Simulation summary

An O atom (bonded to 3 In and 1 Ga; to 2 In and 1 Ga without the defect; 3.10 Å from the defect) at an O vacancy holding one H (charge -1; as H on metal; the missing O was bonded to 1 In and 2 Ga; nearest metals In at 1.5 Å, Ga at 2.1 Å, Ga at 2.1 Å, In at 3.2 Å and Ga at 3.4 Å) in amorphous In-Ga oxide (In:Ga = 2:1) was studied in DFT-r2SCAN (remark: such values missed their lab check; a learned potential made the glass; the structure isn't a minimum in HSE06; it may ionize in a larger cell; metals trap two of the electrons, and in HSE06 such forms are almost never as stable as charge +1), where its ¹⁷O quadrupole coupling constant (C_Q) equals 2.94 MHz and its EFG asymmetry parameter η equals 0.45.
Within DFT-PBEsol, an interstitial Fe atom in wurtzite indium mononitride (+2 charge state with 4 unpaired e⁻) (remark: the host's gap nearly or wholly closes in this functional) is found to have a radial force constant k<sub>r</sub> between Fe and each of its 3 nearest N neighbours of 6.6 eV/Å², a radial force constant k<sub>r</sub> between Fe and each of its 3 nearest In neighbours of 5.7 eV/Å² and a bond-stretching force constant k between Fe and its 4th through 6th closest In atoms of 2.7 eV/Å².
Within optB88-vdW//rev-vdW-DF2, the dissociation of adsorbed HI into adsorbed H and I on Ir(111) with 2.9 preadsorbed CH<sub>2</sub>CHCH<sub>2</sub> per nm² (in-plane cell area 1.03 nm²) (remark: the same calculation in rev-vdW-DF2 missed its lab check on clean surfaces' barriers; an adsorbed state may be short-lived; no saddle, as the path falls straight to the products) is found to have an energy barrier of the proposed pathway from the adsorbed reactant of 0.09 eV.
The recoil ejection of HfF from the surface of reconstructed bare monoclinic HfO<sub>2</sub>(001) with 5.7 nm⁻² of O sites then each taken by 2 F (outward normal recoil direction for the entire HfF unit, held by 3 Hf-O and 3 Hf-F bonds to the surface, Hf 1.69 Å below the uppermost atom, 1.06 nm² slab at 0 K) was studied in DFT-r2SCAN (remark: not checked against measurements), where its energy cost of removing a neutral HfF group with both fragment and surface held rigid equals 20.83 eV.